[r2SCAN+rVV10] C12H22O2 (space group P21, #4): average QTAIM atomic volume of C = 8.7 Å³, average QTAIM atomic volume of H = 6.5 Å³, average QTAIM atomic volume of O = 15.3 Å³
[r²SCAN] ScCu2Zn (space group Fm-3m): average QTAIM atomic volume of Sc = 10.4 Å³, average QTAIM atomic volume of Cu = 16.1 Å³, average QTAIM atomic volume of Zn = 15.0 Å³
[r2SCAN+rVV10] C16H17IO3 (space group P-1, #2): average QTAIM atomic volume of C = 9.1 Å³, average QTAIM atomic volume of H = 6.6 Å³, average QTAIM atomic volume of O = 15.5 Å³, average QTAIM atomic volume of I = 45.8 Å³
[r²SCAN] Ca3Ni7Ga2 (space group R-3m): average QTAIM atomic volume of Ca = 12.8 Å³, average QTAIM atomic volume of Ni = 16.1 Å³, average QTAIM atomic volume of Ga = 14.2 Å³
[r²SCAN] PtCu2Au2 (space group Cmmm, #65): average QTAIM atomic volume of Pt = 17.2 Å³, average QTAIM atomic volume of Cu = 10.4 Å³, average QTAIM atomic volume of Au = 18.5 Å³
[r2SCAN+rVV10] cesium antimony bromide (Cs3Sb2Br9) (space group P-3m1, #164): average QTAIM atomic volume of Cs = 40.0 Å³, average QTAIM atomic volume of Sb = 19.9 Å³, average QTAIM atomic volume of Br = 39.2 Å³
[r²SCAN] MnNi2Pd9 (space group P4/mmm, #123): average QTAIM atomic volume of Mn = 10.7 Å³, average QTAIM atomic volume of Ni = 11.2 Å³, average QTAIM atomic volume of Pd = 15.4 Å³
[r²SCAN] Sr2Sn (space group Fm-3m, #225): average QTAIM atomic volume of Sr = 25.8 Å³, average QTAIM atomic volume of Sn = 76.9 Å³
[r²SCAN] Y3Ga9Al2 (space group Immm): average QTAIM atomic volume of Y = 16.5 Å³, average QTAIM atomic volume of Ga = 20.5 Å³, average QTAIM atomic volume of Al = 14.1 Å³
[r²SCAN] MnCoAl5 (space group P4/mmm, #123): average QTAIM atomic volume of Mn = 14.9 Å³, average QTAIM atomic volume of Co = 29.0 Å³, average QTAIM atomic volume of Al = 11.8 Å³
[r²SCAN] BaSr3Au3 (space group Cmcm): average QTAIM atomic volume of Ba = 41.3 Å³, average QTAIM atomic volume of Sr = 26.8 Å³, average QTAIM atomic volume of Au = 46.7 Å³
[r2SCAN+rVV10] C12H10Br2Te (space group I41): average QTAIM atomic volume of C = 11.4 Å³, average QTAIM atomic volume of H = 6.2 Å³, average QTAIM atomic volume of Te = 24.8 Å³, average QTAIM atomic volume of Br = 40.2 Å³
[r²SCAN] Ag2Ta2(P2O7)3 (space group P63/m, #176): average QTAIM atomic volume of Ag = 19.5 Å³, average QTAIM atomic volume of Ta = 8.9 Å³, average QTAIM atomic volume of P = 2.9 Å³, average QTAIM atomic volume of O = 16.5 Å³
[r²SCAN] Y3IrAl3Sn2 (space group P-62m, #189): average QTAIM atomic volume of Y = 16.3 Å³, average QTAIM atomic volume of Ir = 38.3 Å³, average QTAIM atomic volume of Al = 12.3 Å³, average QTAIM atomic volume of Sn = 36.0 Å³
[r²SCAN] CaPd14Bi (space group P4/mmm, #123): average QTAIM atomic volume of Ca = 11.0 Å³, average QTAIM atomic volume of Pd = 16.1 Å³, average QTAIM atomic volume of Bi = 18.1 Å³
[r²SCAN] MgTaIr2 (space group Pmmm, #47): average QTAIM atomic volume of Mg = 5.0 Å³, average QTAIM atomic volume of Ta = 12.2 Å³, average QTAIM atomic volume of Ir = 22.4 Å³
[r²SCAN] LiZnF4 (space group P21/c, #14): average QTAIM atomic volume of Li = 3.0 Å³, average QTAIM atomic volume of Zn = 7.4 Å³, average QTAIM atomic volume of F = 13.4 Å³
[r²SCAN] VFeNi6 (space group P4/mmm, #123): average QTAIM atomic volume of V = 9.0 Å³, average QTAIM atomic volume of Fe = 10.2 Å³, average QTAIM atomic volume of Ni = 11.3 Å³
[r²SCAN] SrMo2O4(AsO4)2 (space group P21/c, #14): average QTAIM atomic volume of Sr = 17.9 Å³, average QTAIM atomic volume of Mo = 9.0 Å³, average QTAIM atomic volume of As = 7.5 Å³, average QTAIM atomic volume of O = 15.0 Å³
[r²SCAN] zinc selenate (ZnSeO4) (space group Pmn21, #31): average QTAIM atomic volume of Zn = 9.2 Å³, average QTAIM atomic volume of Se = 8.0 Å³, average QTAIM atomic volume of O = 13.3 Å³
[r²SCAN] NaLiOsCl6 (space group P-31c): average QTAIM atomic volume of Na = 9.6 Å³, average QTAIM atomic volume of Li = 3.6 Å³, average QTAIM atomic volume of Os = 13.8 Å³, average QTAIM atomic volume of Cl = 30.1 Å³
[r²SCAN] Sc3NiIr2Al3 (space group P-62m, #189): average QTAIM atomic volume of Sc = 10.5 Å³, average QTAIM atomic volume of Ni = 26.8 Å³, average QTAIM atomic volume of Ir = 31.2 Å³, average QTAIM atomic volume of Al = 9.2 Å³
[r2SCAN+U] Li2Mn3SnO8 (space group Cmc21, #36): average QTAIM atomic volume of Li = 3.0 Å³, average QTAIM atomic volume of Mn = 7.6 Å³, average QTAIM atomic volume of Sn = 10.2 Å³, average QTAIM atomic volume of O = 13.3 Å³
[r²SCAN] La5AgGa2 (space group I4/mcm, #140): average QTAIM atomic volume of La = 29.4 Å³, average QTAIM atomic volume of Ag = 36.9 Å³, average QTAIM atomic volume of Ga = 29.8 Å³
[r²SCAN] SrPdSn4 (space group Cmcm, #63): average QTAIM atomic volume of Sr = 20.2 Å³, average QTAIM atomic volume of Pd = 21.8 Å³, average QTAIM atomic volume of Sn = 28.4 Å³
[r²SCAN] CaIr2GaSi (space group P4/nmm): average QTAIM atomic volume of Ca = 12.6 Å³, average QTAIM atomic volume of Ir = 24.7 Å³, average QTAIM atomic volume of Ga = 13.9 Å³, average QTAIM atomic volume of Si = 10.2 Å³
[r²SCAN] LaCo2Ge2 (space group I4/mmm): average QTAIM atomic volume of La = 20.9 Å³, average QTAIM atomic volume of Co = 14.0 Å³, average QTAIM atomic volume of Ge = 18.8 Å³
[r²SCAN] SrPdAuGa2 (space group I-4m2, #119): average QTAIM atomic volume of Sr = 18.8 Å³, average QTAIM atomic volume of Pd = 22.8 Å³, average QTAIM atomic volume of Au = 25.9 Å³, average QTAIM atomic volume of Ga = 18.4 Å³
[r²SCAN] BaCuGa2Si (space group Imm2, #44): average QTAIM atomic volume of Ba = 24.6 Å³, average QTAIM atomic volume of Cu = 17.0 Å³, average QTAIM atomic volume of Ga = 19.3 Å³, average QTAIM atomic volume of Si = 22.2 Å³
[r²SCAN] Ca3ZnIn3 (space group C2/m): average QTAIM atomic volume of Ca = 16.4 Å³, average QTAIM atomic volume of Zn = 25.0 Å³, average QTAIM atomic volume of In = 40.6 Å³
[r²SCAN] Sr5Ge2Sb (space group I4/mcm): average QTAIM atomic volume of Sr = 23.3 Å³, average QTAIM atomic volume of Ge = 42.5 Å³, average QTAIM atomic volume of Sb = 60.2 Å³
[r²SCAN] VCuZn6 (space group P4/mmm, #123): average QTAIM atomic volume of V = 12.0 Å³, average QTAIM atomic volume of Cu = 13.3 Å³, average QTAIM atomic volume of Zn = 14.0 Å³